crystal & symmetry & functional & magnetization M [μB per atom] & observed \\
\hline
antiperovskite InLa3O & Pm-3m & r2SCAN+rVV10 & 0.0 & - \\
M'-type yttrium tantalate & - & r2SCAN meta-GGA & 0.0 & - \\
Ca15PdS16 & Im-3m & r2SCAN meta-GGA & 0.0 & - \\
As26Ga27Te & F-43m & r2SCAN meta-GGA & 0.0 & - \\
GaHSiSr & P3m1 & r2SCAN+rVV10 & 0.0 & - \\
zinc-blende gallium bismuthide & - & r2SCAN meta-GGA & 0.0 & - \\
nickel (Ni) & - & r2SCAN+rVV10 & 0.7 & saturation moment per atom = 0.61 μB (fcc, 0 K) \\
Ge2Mg2Y & P4/mmm & r2SCAN meta-GGA & 0.0 & - \\